compound  space group  functional  result
AlBNAs  P3m1  rVV10  atomic volume 14.0 Å^3/atom
BaCaMg<sub>4</sub>Bi<sub>4</sub>  P2/m  DFT (PBEsol)  harmonic mean of the directional hole effective masses 0.093 m₀